First-principles data

r²SCAN on r²SCAN+rVV10 geometries run on bare (0001) face of beta-Si3N4, intact adsorbed Ti(NMe2)4, surface coverage 0.67 nm⁻² (remark: the surface is metastable, as it has a lower form; at best metastable, as a reacted form is lower) finished: vacuum level (VL) shift due to the adsorbate, referenced to the adsorbate-free surface = -2.32 eV
r²SCAN on r²SCAN+rVV10 geometries run on hydroxylated monoclinic HfO2 (001) facet with 7.6 μ-OH groups per nm², adsorbed product of the step O-H* + AlMe2Cl → O-AlMeCl* + CH4, surface coverage 0.95 nm⁻² (remark: the product may have lower forms) finished: vacuum level (VL) shift due to the adsorbate, referenced to the adsorbate-free surface = 0.40 eV
r²SCAN on r²SCAN+rVV10 geometries run on bare h-La2O3(0001), reacted EtSH (split into C2H5S (on La) and H (on O)), surface coverage 0.83 nm⁻² (remark: other products may be lower) finished: vacuum level (VL) shift due to the adsorbate, referenced to the adsorbate-free surface = -0.07 eV
r²SCAN on r²SCAN+rVV10 geometries run on amorphous SiO2 surface with OH at an areal density of 4.1 nm⁻², intact adsorbed SiMe2Cl2, surface coverage 0.69 nm⁻² (remark: one small patch, and a learned potential made the glass; the surface is metastable, as it has a lower form) finished: vacuum level (VL) shift due to the adsorbate, referenced to the adsorbate-free surface = -0.05 eV
r²SCAN on r²SCAN+rVV10 geometries run on amorphous Al2O3 surface with OH at an areal density of 7.2 nm⁻², intact adsorbed Hf(MeCp)2Me(OMe), surface coverage 0.45 nm⁻² (remark: one small patch, and a learned potential made the glass; the surface is metastable, as it has a lower form; a bond of the surface opens) finished: vacuum level (VL) shift due to the adsorbate, referenced to the adsorbate-free surface = -0.14 eV